A single praseodymium impurity atom in ScHf<sub>2</sub>N<sub>2</sub> (space group No. 71) was studied in r²SCAN, where its solution energy of Pr relative to its pure element equals 1.02 eV, its enthalpy of solution of Pr at saturation equals 1.02 eV and its change in crystal volume on incorporating a single praseodymium impurity equals 10.5 Å^3.